Computed values

compound; symmetry; system; functional; remark; defect formation energy [eV]
CsCl-type YIn; -; neutral yttrium antisite on the indium site, 32-atom host supercell, Y-rich regime; LDA; doubtful: it includes the strain energy of another functional's geometry; -0.16
Ga₅Al₇ intermetallic; C2/m; neutral gallium vacancy (next to 8 Al and 4 Ga), 36-atom host supercell, Al-rich regime; PET-OMAD-S (machine-learned potential); -; 0.51
SrRhO₆At; P312; neutral strontium self-interstitial, 27-atom cell, chemical potentials of the pure elements; LAK; doubtful: it includes the strain energy of another functional's geometry; -2.81
Be3CdZn3S7; R3m; neutral Zn-on-Be antisite (site 1 of 3), 42-atom cell, from the pure elements; HSE; doubtful: it includes the strain energy of another functional's geometry; 0.14
Sc3NiCu2; Cmmm; neutral Sc-on-Cu antisite, 24-atom cell, from the pure elements; GGA-PBEsol; -; 1.64
MgCdZn₂Se₄ (magnesium cadmium zinc selenide); Pmm2; neutral zinc antisite on the cadmium site, 32-atom cell, chemical potentials of the pure elements; MACE-MPA-0 (machine-learned potential); -; -0.15
ZrTiMo2Si4; Pmm2; neutral O interstitial, 32-atom cell, from the pure elements; r²SCAN; -; -3.83
Ta₂Pt₂Se₅Te₃; P3m1; neutral interstitial lithium, 36-atom cell, chemical potentials of the pure elements; SOGGA; doubtful: it includes the strain energy of another functional's geometry; -1.28
InAl5P4As2; Pm; neutral P vacancy (site 3 of 4), 24-atom cell, from the pure elements; GGA-PBEsol; -; 2.75
HfRh₃B (hafnium rhodium boride); Pm-3m; neutral boron vacancy, 35-atom cell, chemical potentials of the pure elements; r²SCAN; -; -0.04
Sr₃Zn₈Ga₃ intermetallic; P-1; neutral zinc vacancy (6-fold site), 28-atom cell, chemical potentials of the pure elements; GGA-PBEsol; -; 0.79
W₃VS₅Se₃; P3m1; neutral sulfur antisite on the selenium site (site 3 of 3), 36-atom cell, chemical potentials of the pure elements; r²SCAN+D3(BJ); -; -0.65
MnIr4Ga3; I4/mmm; neutral Ga-on-Mn antisite, 32-atom cell, from the pure elements; GGA-PBEsol; -; -0.34
Ag₇Al intermetallic; P4/mmm; neutral aluminum vacancy, 32-atom host supercell, Ag-rich regime; LDA; doubtful: it includes the strain energy of another functional's geometry; 1.38
AgCrTiS₄ (silver chromium titanium sulfide); P2; neutral sulfur vacancy (next to 2 Ag, 1 Cr and 2 Ti), 28-atom cell, chemical potentials of the pure elements; HSE; doubtful: it includes the strain energy of another functional's geometry; 2.07
La₂HfZrO₇ (lanthanum hafnium zirconium oxide); Imma; neutral lanthanum vacancy (site 2 of 2), 44-atom cell, chemical potentials of the pure elements; r²SCAN; -; 14.54
Sn₂Ge₆SeTe₇; P1; neutral tin self-interstitial, 32-atom cell, chemical potentials of the pure elements; MACE-MPA-0 (machine-learned potential); -; 1.33
Hg3Zn2Se2Te3; Cm; neutral Hg-on-Zn antisite (next to 2 Se and 2 Te), 30-atom cell, from the pure elements; HSE; doubtful: it includes the strain energy of another functional's geometry; 0.83
ZrNbN₂ (zirconium niobium nitride); P6₃mc; neutral interstitial hydrogen, 32-atom cell, chemical potentials of the pure elements; AM05; doubtful: it includes the strain energy of another functional's geometry; 1.12
CoAl₅ intermetallic; I4/mcm; neutral aluminum vacancy (9-fold site), 24-atom host supercell, Al-rich regime; AM05; doubtful: it includes the strain energy of another functional's geometry; 1.45
Sn₄AsTe₂S; P2/m; neutral tin vacancy (next to 1 As, 2 S and 3 Te), 32-atom cell, chemical potentials of the pure elements; HSE; doubtful: it includes the strain energy of another functional's geometry; 0.54
YNb₂Al₄ intermetallic; I4/mmm; neutral niobium antisite on the aluminum site, 28-atom cell, chemical potentials of the pure elements; GGA-PBEsol; -; 1.42
V3SiC; Pnma; neutral Si vacancy, 40-atom cell, from the pure elements; GGA-PBEsol; -; 3.75
AgBiOSe; P4/nmm; neutral selenium vacancy, 32-atom cell, chemical potentials of the pure elements; r²SCAN+D3(BJ)+SOC; -; 1.98
Y₂IrIn intermetallic; P4/mmm; neutral iridium vacancy, 32-atom cell, chemical potentials of the pure elements; PET-OMAD-S (machine-learned potential); -; 1.31
Pb₃SnS₂Se₂; Cmmm; neutral selenium vacancy, 32-atom cell, chemical potentials of the pure elements; PET-OMat-S (machine-learned potential); -; 2.02
BaLa₂Mn₂O₇ (barium lanthanum manganese oxide); I4/mmm; neutral barium antisite on the lanthanum site, 24-atom cell, chemical potentials of the pure elements; r²SCAN+rVV10; -; 2.15
NbRu₂Fe intermetallic; Fm-3m; neutral ruthenium vacancy, 32-atom cell, chemical potentials of the pure elements; r²SCAN; -; 2.12
TiTaIr₂ intermetallic; P4/mmm; neutral iridium antisite on the titanium site, 32-atom cell, chemical potentials of the pure elements; PET-MAD-S 1.6 (machine-learned potential); -; 0.27
TiSi₃TaC₅; P3m1; neutral interstitial lithium, 40-atom cell, chemical potentials of the pure elements; SOGGA11; -; 0.08
RbKAuP (rubidium potassium gold phosphide); Ama2; neutral rubidium antisite on the gold site, 32-atom cell, chemical potentials of the pure elements; GGA-PBEsol; -; 2.13
Ru₂IrNiAl₄ intermetallic; R-3m; neutral iridium antisite on the aluminum site (8-fold site), 32-atom cell, chemical potentials of the pure elements; GGA-PBEsol; -; 2.70